DFT results

r²SCAN+U shifted to the HSE06 gap run on YCr3(BO3)4 (space group R32) finished: ordinary index n_o at 589 nm (E ⊥ c) = 1.94, n_c(589 nm) = 1.86
r²SCAN+rVV10 shifted to the HSE06 gap run on Cl4HfI2In2 (space group C2/m) finished: refractive index n at 37° from [100] (λ = 589 nm) = 2.11, real part of the refractive index for E ∥ b at 589 nm = 2.30, index of refraction at 589 nm for light polarized 41° from the c-axis = 2.42